First-principles data

gas-phase silylation Ta((CH3)3CN)(N(CH3)2)3 + SiH4 → Ta((CH3)3CN)(N(CH3)2)2(SiH3) + HN(CH3)2
functional: ωB97X-D3(BJ)
Ta-Si distance (new bond in the first product): 2.63 Å
Ta-Si Mayer bond order (new bond in the first product): 0.94
Hirshfeld charge on the Ta in the first product: 0.56 e
H-N distance (new bond in the second product): 1.01 Å
H-N Mayer bond order (new bond in the second product): 0.98

gaseous Ta(SiMe3)Cl4⁺, doublet, rearranged, cation of: tetrachloro(trimethylsilyl)tantalum
functional: ωB97X-D3(BJ)
Ta-Si distance: 3.908 Å
shortest Ta-Cl distance: 2.241 Å

the gas-phase silylation TaCl5 + Si2Cl6 → Ta(SiCl3)Cl4 + SiCl4
functional: ωB97X-D3(BJ)
Ta-Si distance (new bond in the first product): 2.56 Å
Ta-Si Mayer bond order (new bond in the first product): 0.85
Hirshfeld charge on the Ta in the first product: 0.47 e
Si-Cl distance (new bond in the second product): 2.02 Å
Si-Cl Mayer bond order (new bond in the second product): 1.25
Hirshfeld charge on the Si in the second product: 0.34 e